First-principles data

Ta solute at the Σ = 7 (111) twist boundary in face-centred cubic Cu, solute coverage 0.86 atoms/nm² | RPBE (remark: the same calculation in r2SCAN missed its lab check) | segregation energy at the most stable site, relative to the most stable site in bulk Cu (negative = bound): -0.23 eV
in-plane Mg diffusion along the coincidence interface between Cu(111) and Si-terminated 3C-SiC(111), lattices matched 13:9 by surface cells, in-plane rotation 13.9°, SiC lattice strained to fit by -1.4% and -1.4% | RPBE (remark: the same calculation in r2SCAN missed its lab check; an idealized interface) | ΔE_seg (reference: most stable solute site in bulk Cu, negative = segregation favored): -0.25 eV